Calculated properties

Calculations on MoCoNi in P3m1 with vdW-DF-cx yield a magnetic moment per atom of 0.3 μB per atom.
Calculations on ScTi3Co4Ni4 in Cm with DFT (PBEsol) yield a magnetic moment per atom of 0.1 μB per atom.
With DFT (r2SCAN), we obtain for CrCo3 in P63/mmc (remark: doubtful) a magnetic moment per atom of 0.3 μB per atom.
Calculations on a GdNi4As2(100) slab in P42/mnm (3.6 Å thick film) with DFT (PBEsol) yield a magnetic moment per atom of 1.0 μB per atom.